ZrAg2Cl6 (space group R-3, #148), under biaxial strain of -1% in the (0001) plane / LDA / atomic volume: 22.2 Å^3/atom
HfV2C2 (space group R-3m) / r2SCAN+SOC / atomic volume: 11.6 Å^3/atom
Sn2ZnZr (space group P4/mmm, #123) / HSE06 / atomic volume: 21.1 Å^3/atom
FeLa2NaO6 (space group R-3, #148) / r2SCAN / atomic volume: 12.2 Å^3/atom
Sc2O (space group P-3m1, #164) / AM05 / atomic volume: 15.3 Å^3/atom
InSnAu4 (space group Cmmm, #65) / r2SCAN+SOC / atomic volume: 19.6 Å^3/atom
Pd2SrRaO6 (space group P3m1, #156) / PBEsol / atomic volume: 14.8 Å^3/atom
AlMo3CN (space group P-3m1, #164) / PBEsol / atomic volume: 12.0 Å^3/atom
Sr2MnO3 (space group Immm) / rigid-ion Morse (force field) (remark: doubtful: it relaxed to a cell whose proportions differ from the given one's by over 8%) / atomic volume: 15.6 Å^3/atom
Bi3In4SbS4 (space group P1, #1) / HSE06+D3(BJ) (remark: doubtful: it relaxed to a cell whose proportions differ from the given one's by over 8%) / atomic volume: 27.3 Å^3/atom
MnFr2I2Cl4 (space group I4/mmm, #139) / r2SCAN+rVV10 / atomic volume: 32.9 Å^3/atom
MoZrS4 (space group Pm, #6), under biaxial strain of -1.5% in the (001) plane / r2SCAN+D3(BJ) / atomic volume: 19.3 Å^3/atom